Calculated properties

| crystal | space group | functional | L* | CIE a* | b* value | chroma C* |
|---|---|---|---|---|---|---|
| CuInGa | F-43m, no. 216 | r²SCAN | 90 | -6 | -5 | 8 |
| SrIr3Sn2 | P6/mmm, no. 191 | r²SCAN | 82 | -1 | 14 | 14 |
| SrNi2Si2 | Fddd, no. 70 | r²SCAN | 69 | 9 | -1 | 9 |
| Sc2TaC3 | C2/m, no. 12 | r²SCAN | 71 | 3 | 3 | 4 |
| CaIr3Si7 | R-3c, no. 167 | r²SCAN | 71 | 2 | -1 | 2 |
| Y8P3S4 | C2/m, no. 12 | r²SCAN | 58 | 15 | 5 | 16 |
| ordered Nb3In0.75Ga0.25 | Pmmm, no. 47 | r²SCAN | 80 | 3 | 2 | 4 |
| DyAl2 | Fd-3m, no. 227 | r²SCAN | 84 | -3 | 5 | 6 |